formula & case & method & magnetic moment within the TiCl's atomic spheres (at 13.46 fs) [μB] & magnetic moment within the TiCl's atomic spheres (at 24.62 fs) [μB] & magnetic moment within the TiCl's atomic spheres (at 39.5 fs) [μB] & magnetic moment within the TiCl's atomic spheres (at 59.07 fs) [μB] & magnetic moment within the TiCl's atomic spheres (at 87.14 fs) [μB] & magnetic moment within the TiCl's atomic spheres (at 118.01 fs) [μB] \\
\hline
pristine TiN(100) after an uptake of 5.6 Cl atoms nm⁻² & recoil ejection of TiCl from the surface, one run with TiCl recoiling as a unit at an initial 8.294 eV along the outward normal, bound to the surface by 5 Ti–N bonds, its Ti starting 2.25 Å below the uppermost atom, 0.71 nm² supercell at 0 K & r2SCAN molecular dynamics & 0.00 & 0.68 & 1.24 & 1.63 & 1.81 & 1.80 \\